DFT results

Crystal  Symmetry  measured  Functional  Result
AcF₆Y  #200  -  DFT (r2SCAN)  formation enthalpy -4.29 eV per atom
ThRh2Si2  I4/mmm  -  DFT (PBEsol)  formation enthalpy -1.14 eV per atom
CsAcZr2O6  Pmma  -  DFT (r2SCAN)  formation enthalpy -3.46 eV per atom
CaPd₃  #221  -  DFT (r2SCAN)  phonon-limited resistivity at room temperature along the most conductive direction (r2SCAN) 11.68 μΩ-cm; ratio of the largest to the smallest principal resistivity calculated with r2SCAN 1; phonon contribution to the resistivity at 77 K (Ziman formula, r2SCAN meta-GGA) 2.29 μΩ-cm; temperature coefficient of resistivity (TCR) due to electron-phonon scattering at room temperature, calculated with r2SCAN 0.35 % per K; Drude relaxation time at room temperature (r2SCAN) 20.1 fs; ħω_p (r²SCAN) 4.56 eV
Hg₂O₄S  #5  -  hybrid DFT (HSE06)  calculated E_gap 3.26 eV
SrIn8  I4/mmm  -  a learned potential, on a structure that the potential relaxed and DFT didn't  volume after relaxation with a machine-learning interatomic potential instead of DFT 26.51 Å3/atom; formation energy from a machine-learning potential on its own relaxed structure without DFT relaxation -0.155 eV per atom; MLIP energy above competing phases (MLIP-relaxed structure, no DFT relaxation) 34 meV atom⁻¹
CaCl₂F₈  #125  -  DFT (r2SCAN)  calculated E_gap 3.75 eV
BiAlTeO6  Pna21  -  DFT (r2SCAN)  me* 1.28 m₀
ZrV2O6Br2  P-3m1  -  hybrid DFT (HSE06)  calculated E_gap 2.71 eV
NbTc₃Zr₂  #164  -  r²SCAN+rVV10  formation enthalpy -0.41 eV per atom
half-Heusler BiLiMg  -  band gap 0.4 eV (antifluorite type)  hybrid DFT (HSE06)  calculated E_gap 1.07 eV
Cu2ZnGeSe4  I-4  -  r²SCAN+rVV10  me* 0.08 m₀